First-principles data

PbCuS2 in P4/mmm, tetragonal, constrained to the PbCuSe2 lattice
functional: PBE
mean density of states in a window of roughly ±0.2 eV centred on EF: 0.755 states/eV per atom
⟨vF⟩: 3.995 10⁵ m/s